1. Ni1 O6 Sr1 Te1 (space group R3): r2SCAN+U D_calc 4.92 g cm⁻³, energy relative to competing phases 45 meV atom⁻¹
2. Ce1 Co1 Si1 (space group Pnma): r2SCAN largest local moment 1.16 Bohr magnetons, Js 0.18 T, absolute DOS spin polarization at EF 15 %, E(lowest non-FM order) − E(FM) 3 meV per magnetic atom